First-principles data

Q: What does PET-MAD-S 1.6 (machine-learned potential) give for In4AlP5 in Imm2 (remark: without LO-TO splitting)?
A: The maximum zone-center phonon frequency (no LO-TO splitting) is 411 cm-1.

Task: estimate the PBEsol result for Cd3Mg3Se5Te in P3m1 (remark: without LO-TO splitting).
Answer: maximum zone-center phonon frequency (no LO-TO splitting) 316 cm-1